Computed values

According to r2SCAN, a (113)-oriented surface of low-temperature tetragonal NiLa2O4 has a valence band maximum below the vacuum level of 4.2 eV.

At the r2SCAN level, a (310)-oriented surface of orthorhombic BeCd2O3 in Cmc2_1, no. 36 shows a valence band maximum below the vacuum level of 5.6 eV.

According to r2SCAN, a (001)-oriented surface of tetragonal Nb2BaK2O7 in I4/mmm, no. 139 has a valence band maximum below the vacuum level of 4.2 eV.

At the r2SCAN level, a (101)-oriented surface of tetragonal potassium tetraperoxoniobate in I-42m, no. 121 shows a valence band maximum below the vacuum level of 4.1 eV.